Within r²SCAN+rVV10, SiF2 adsorbed on Si0.5Ge0.5(100)-(2×1), with one H on each dimer atom (coverage 0.82 per nm², intact) (remark: one random arrangement of the alloy; at best metastable, as a reacted form is lower in r2SCAN+rVV10) is found to have a shortest bond from adsorbate Si to surface H of 1.86 Å and a largest change in silicon-fluorine bond length on adsorption of 0.028 Å.